The (11-20) facet of ZnAlPS (space group R3m) (t_film = 13.4 Å) was studied in HSE06, where its theoretical min. direct gap equals 2.826 eV.